Simulation summary

amorphous InGaZnO$_4$ quenched at 270 K/ps, O atom (bonded to 1 In, 2 Ga and 1 Zn; to 1 In, 1 Ga and 1 Zn without the defect; 2.94 Å from the defect) at interstitial H (charge -1; as a hydroxyl; nearest metals Zn at 2.6 Å, In at 2.7 Å, In at 2.7 Å, In at 2.7 Å and In at 2.9 Å) by LAK on r2SCAN geometries (remark: such values missed their lab check; a learned potential made the glass; it may ionize in a larger cell; metals trap two of the electrons, and in HSE06 such forms are almost never as stable as charge +1) => oxygen-17 quadrupolar coupling C_Q -2.33 MHz